First-principles data

| Formula | Symmetry | Functional | Density ρ [g/cm³] | Decomposition energy (negative if stable) [meV per atom] | Cohesive energy [eV/atom] |
|---|---|---|---|---|---|
| Li3VS4 | I-42m, #121 | DFT (r2SCAN) | 2.02 | 17 | 3.90 |